First-principles data

[HSE06] a-Mg0.45Al0.405Si0.145O1.348 (remark: a learned potential made the glass): theoretical band gap (tail states included) = 4.93 eV
[r2SCAN with HSE06's shift] a-Ge0.38Sb0.16Te0.34Se0.12 (remark: a learned potential made the glass): optical constant n at 1550 nm = 4.768
[r2SCAN] a-Hf0.57Ti0.43O2 (remark: a learned potential made the glass): static k value = 24.4
[r2SCAN] a-Zr0.63Ti0.37O2 (remark: a learned potential made the glass): static k value = 25.0
[a learned potential] a-As0.29Sb0.11S0.6: ρ = 3.257 g/cm3, total atomic number density = 36.08 atoms/nm³, mean coordination number (MCN) = 2.416
[r2SCAN with HSE06's shift] a-Ga0.11Ge0.25Si0.05Se0.59 (remark: a learned potential made the glass): optical constant n at 1550 nm = 2.729
[r2SCAN] amorphous Si60Y34Ti6 oxynitride with 28% N (remark: a learned potential made the glass): formation energy per atom = -2.667 eV atom⁻¹
[r2SCAN with HSE06's shift] a-Si0.08As0.27Te0.4Se0.25 (remark: a learned potential made the glass; this method failed a lab check: Tauc gap, between like materials): theoretical Tauc gap = 0.869 eV